## WMoS<sub>2</sub>Se<sub>2</sub> in #187, -4.5% (0001) biaxial strain
PBE+D3(BJ) results
strain perpendicular to the (0001) plane: 1.705 %

## MoSSe in #187, -2.4% (0001) biaxial strain
PBE+D3(BJ) results
strain perpendicular to the (0001) plane: 0.908 %

## Hf<sub>3</sub>P<sub>2</sub>S<sub>3</sub> in #189, -4.5% (0001) biaxial strain
PBE results
strain perpendicular to the (0001) plane: 2.330 %

## Zr-Al compound Zr<sub>4</sub>Al<sub>3</sub> in #191, -2.4% (0001) biaxial strain
r2SCAN results
strain perpendicular to the (0001) plane: 1.508 %